{"compound": "rhombohedral Ga2Al5As2Sb5", "space_group": "R3m, no. 160", "system": "point defect Al_Sb[0] (site 2 of 5), 42-site supercell, all Δμ = 0 relative to the elemental phases", "method": "LDA", "remark": "doubtful: it includes the strain energy of another functional's geometry", "defect formation enthalpy ΔHf [eV]": 2.4}
{"compound": "tetragonal PbC4O4", "space_group": "I41/amd, no. 141", "system": "point defect v_C[0] (3-fold site), 36-site supercell, all Δμ = 0 relative to the elemental phases", "method": "mBEEF", "remark": "doubtful: it includes the strain energy of another functional's geometry", "defect formation enthalpy ΔHf [eV]": 1.7}
{"compound": "trigonal ordered Sr0.5Ca0.5ZnSi", "space_group": "P-3m1, no. 164", "system": "point defect Ca_Zn[0], 24 atoms per supercell", "method": "r²SCAN", "mean radial displacement of the defect's first coordination shell (positive outward) [Å]": 0.103, "maximum atomic displacement in the host lattice [Å]": 0.296}
{"compound": "Sc2Se3", "space_group": "P-3m1", "system": "sheet, 1 layer", "method": "LDA", "calculated Eg^dir [eV]": 1.854, "lab value": "bulk Sc2Se3 (Fddd): band gap 2.13 eV"}
{"compound": "tetragonal ZrTa4C5(110)", "space_group": "I4/mmm, no. 139", "system": "film 9.0 angstroms in thickness", "method": "r²SCAN", "surface energy γ [J/m^2]": 1.5}
{"compound": "orthorhombic ordered Mg0.5Cd0.5S(010)", "space_group": "Pmmn, no. 59", "system": "film 15.9 angstroms in thickness", "method": "LDA", "conduction band minimum below the vacuum level [eV]": 4.5}
{"compound": "trigonal InGaNAs(11-20)", "space_group": "P3m1, no. 156", "system": "film 3.8 angstroms in thickness", "method": "PBEsol", "surface energy γ [J/m^2]": 0.5}
{"compound": "CaCO3-IIIb(010)", "space_group": "P-1, no. 2", "system": "film 12.1 angstroms in thickness", "method": "HISS", "IP [eV]": 8.3}
{"compound": "MgCe2Cu2", "space_group": "P4/mbm", "system": "(100) surface, 7.7 Å film", "method": "PBEsol", "surface energy γ [J/m^2]": 1.4}
{"compound": "layered perovskite Sr2RuO4", "space_group": "I4/mmm", "system": "H substituting for O (next to 1 Ru), 1 in 20", "method": "HSE06", "remark": "doubtful: the cells may be in different spin or electronic states, so their differences needn't come from the stated change", "density of electronic states g(E) within roughly 0.4 eV on either side of the Fermi level [states/eV per atom]": 0.310}
{"compound": "hexagonal NaBeP(11-20)", "space_group": "P-6m2, no. 187", "system": "film 3.7 angstroms in thickness", "method": "r²SCAN", "surface energy γ [J/m^2]": 0.9}
{"compound": "orthorhombic Pt2B", "space_group": "Fddd, no. 70", "method": "rVV10", "density of electronic states g(E) within roughly 0.4 eV on either side of the Fermi level [states/eV per atom]": 0.303}
{"compound": "trigonal ScCo2ZnGe2(11-20)", "space_group": "P-3m1, no. 164", "system": "film 7.9 angstroms in thickness", "method": "PBEsol", "density of electronic states g(E) within roughly 0.2 eV on either side of the Fermi level [states/eV per atom]": 0.797}
{"compound": "Hf2GaC", "space_group": "P63/mmc", "method": "r²SCAN+SOC", "density of electronic states g(E) within roughly 0.4 eV on either side of the Fermi level [states/eV per atom]": 0.285}
{"compound": "orthorhombic Ag6Cu", "space_group": "Immm, no. 71", "method": "PET-OMat-S (machine-learned potential)", "E_form [eV/atom]": 0.0}
{"compound": "MnCo4", "space_group": "I4/m", "method": "LDA", "magnetization M [Bohr magnetons per atom]": 1.6}